At the rev-vdW-DF2 level, the conversion of adsorbed CH3CNCH and adsorbed oxygen into adsorbed CH2CNCH and adsorbed OH on Ir(111) (remark: this method missed its lab check) shows an activation energy relative to the separately adsorbed reactants of 1.12 eV.

According to RPBE//rev-vdW-DF2, the reaction cyclo[CH2CH2CH2CH2CH]* → cyclo[CH2CH2CH2CHCH]* + H* on Si-terminated ZrSi2(021) (axes c < a < b) has an energy barrier for the surface reaction from the adsorbed initial state of 1.64 eV.